Simulation summary

compound & space group & method & formation energy [eV/atom] \\
\hline
MnPdGa4 & P4/nbm & DFT-r2SCAN & -0.21 \\
thortveitite-type yttrium disilicate & - & DFT-r2SCAN & -3.50 \\
Na2FeRuO6 & R3 & DFT-r2SCAN & -1.45 \\
WNi2Ir & I4/mmm & DFT-r2SCAN & -0.09 \\
trigonal MnCu2F6 & P-3m1 & DFT-PBE & -1.75 \\
orthorhombic Ba2NaO & Cmme & DFT-PBEsol & -1.34 \\
orthorhombic GeSiH2Cl6 & Pmn21 & r²SCAN+rVV10 & -1.01 \\
tetragonal CuKTe & P4/nmm & DFT-r2SCAN & -0.63 \\
LaTa3WO12 & Pm & DFT-r2SCAN & -3.05 \\
tetragonal ZnNiTi2C2 & P4mm & DFT-r2SCAN & -0.59 \\
monoclinic ScDyCaSe4 & P2/m & r²SCAN+rVV10 & -2.14 \\
CsCrCl3 & C2/c & r²SCAN+rVV10 & -1.89 \\